- bare ruthenium(0001), reaction Ru(tmm)(CO)3 → Ru(tmm)(CO)2* + CO* (Ru(tmm)(CO)3 = tricarbonyl(trimethylenemethane)ruthenium) at a full inhibitor layer of 1-octanethiol (bound by OctSH → C8H17S* + ½ H2; 5.7 per nm²), simulation cell cross-section 1.57 nm²: r²SCAN+rVV10 (remark: not checked against measurements; a higher saddle may lie on the way; an unconfirmed saddle; the inhibitors move aside, over an unknown barrier) ΔE‡ relative to the separated reactants 2.05 eV, activation energy from the adsorbed state 2.37 eV, shift of the transition-state energy by the inhibitor, inhibited less uninhibited surface, each at its best site 5.99 eV
- bare copper(111), reaction [C4H9S]* + HfCp(OMe)3 → OMe* + [C4H9S]Hf(C5H5)(OMe)2 (HfCp(OMe)3 = (cyclopentadienyl)trimethoxohafnium) at a full inhibitor layer of butanethiol (bound by BuSH → C4H9S* + ½ H2; 6.1 per nm²), less one molecule per cell,, simulation cell cross-section 1.48 nm²: r²SCAN+rVV10 (remark: not checked against measurements; from a constrained structure, not a true saddle) ΔE‡ relative to the separated reactants 2.25 eV, activation energy from the adsorbed state 3.08 eV
- OH-terminated amorphous HfO2 (6.7 OH nm⁻²), reaction HfCl4 → HfCl3* + Cl* at a full inhibitor layer of FC6H4NH2 (bound by FC6H4NH2 + OH* → C6H5NF* + H2O; 3.3 per nm²), simulation cell cross-section 1.19 nm²: HSE06-D3(BJ)//r²SCAN+rVV10 (remark: not checked against measurements; one patch of a glass that a learned potential made; the top may be a constrained point on the way into the layer; the top of the way in, as none of the reaction's own was located) ΔE‡ relative to the separated reactants 0.07 eV, shift of the transition-state energy by the inhibitor, inhibited less uninhibited surface, each at its best site 2.43 eV
- methylated a-SiO2 representing SiOCH, with surface densities of 2.8 nm⁻² for Si-CH3 and 1.4 nm⁻² for OH, reaction [C7H17NO2Si]H* + Ru(EtCp)2 → [C7H17NO2Si]Ru(EtCp)* + EtCpH (Ru(EtCp)2 = bis(ethylcyclopentadienyl)ruthenium) at a full inhibitor layer of (3-aminopropyl)triethoxysilane (bound by APTES + H* → SiC7H18NO2* + C2H6O; 0.7 per nm²), simulation cell cross-section 1.45 nm²: rev-vdW-DF2//r²SCAN+rVV10 (remark: not checked against measurements; an unconfirmed saddle; one patch of a glass that a learned potential made; the slab may have a lower form) ΔE‡ relative to the separated reactants 1.36 eV, activation energy from the adsorbed state 2.12 eV
- bare tungsten(110), reaction Al(iBu)3 → Al(iBu)2* + iBu* (Al(iBu)3 = triisobutylaluminium) at a full inhibitor layer of butanethiol (bound by BuSH → C4H9S* + ½ H2; 6.1 per nm²), simulation cell cross-section 1.48 nm²: optB88-vdW//r²SCAN+rVV10 (remark: not checked against measurements; from a constrained structure, not a true saddle) ΔE‡ relative to the separated reactants 11.00 eV, activation energy from the adsorbed state 11.77 eV, shift of the transition-state energy by the inhibitor, inhibited less uninhibited surface, each at its best site 13.56 eV
- pristine (100) surface of TiN, reaction [CH3O3S]* + Ru(tmm)(CO)3 → [CH3O3S]Ru(tmm)(CO)2* + CO (Ru(tmm)(CO)3 = tricarbonyl(trimethylenemethane)ruthenium) at a full inhibitor layer of methanesulfonic acid (bound by MeSO3H → CH3SO3* + ½ H2; 5.6 per nm²), less one molecule per cell,, simulation cell cross-section 1.78 nm²: rev-vdW-DF2//r²SCAN+rVV10 (remark: not checked against measurements; from a constrained structure, not a true saddle; its electronic state is in doubt) ΔE‡ relative to the separated reactants 1.39 eV, activation energy from the adsorbed state 2.06 eV
- OH-terminated amorphous Al2O3 (7.2 OH nm⁻²), reaction [C6H6N]* + ZnEt2 → Et* + [C6H6N]ZnEt (ZnEt2 = diethylzinc) at a full inhibitor layer of aniline (bound by aniline + OH* → C6H6N* + H2O; 4.5 per nm²), simulation cell cross-section 1.11 nm²: ωB97M-V//r²SCAN+rVV10 (remark: not checked against measurements; a higher saddle may lie on the way; one patch of a glass that a learned potential made; the slab has a lower form) ΔE‡ relative to the separated reactants 1.82 eV, activation energy from the adsorbed state 2.36 eV